First-principles data

HSE run on diamond cubic silicon, aluminum–antimony defect pair (Al_Si–Sb_Si) (remark: shallow levels aren't counted) finished: only stable charge = 0 e
HSE run on diamond-cubic germanium (space group Fd-3m), tin at a substitutional site (remark: shallow levels aren't counted) finished: only stable charge = 0 e